Simulation summary

1. Zn4HgSeTe4 (Cm, No. 8): DFT-HSE06 calculated band gap 1.3 eV
2. Ni2AsPO8 (Imm2, No. 44): SCAN0 (remark: doubtful) calculated band gap 1.9 eV
3. AlTa3, (010)-oriented slab, ≈10-Å-thick layer with the outermost Al substituted by Si, indices in the ordered crystal's lattice basis: DFT-PBEsol calculated band gap 0.0 eV
4. La6ZnBi2 (P-62m), (10-10) surface, 15.0 Å film: HISS calculated band gap 0.0 eV
5. GaYSe2 (R-3m, No. 166): DFT-HSE06 calculated band gap 1.1 eV
6. IrVNbTi (F-43m, No. 216), (110) surface, d_slab = 10.9 Å: DFT-r2SCAN calculated band gap 0.0 eV
7. TlOsOCl4 (C2/m, No. 12), two-dimensional crystal, 1 layer thick: DFT-r2SCAN calculated band gap 0.0 eV
8. Al2GaAs2Sb (Imm2, No. 44), (010) surface, d_slab = 18.5 Å: DFT-HSE06 calculated band gap 1.2 eV
9. ordered Ta0.8Nb0.2C, (001)-oriented slab, t ≈ 9 Å, outermost Ta atoms replaced with V: DFT-PBEsol calculated band gap 0.0 eV
10. V2O3 (C2/m, No. 12), (100) surface, d_slab = 14.9 Å: DFT-HSE06 calculated band gap 0.0 eV [experiment: bulk V2O3 (phase not stated): band gap = 0.66 eV (low-temperature insulating phase)]
11. Nb4Ta3 (I4/mmm, No. 139), (110) surface, d_slab = 11.6 Å: r²SCAN+SOC calculated band gap 0.0 eV
12. FeSr2BaO5, (010)-oriented slab, around 12 Å in thickness, indices relative to the ordered structure's axes: DFT-HSE06 calculated band gap 0.0 eV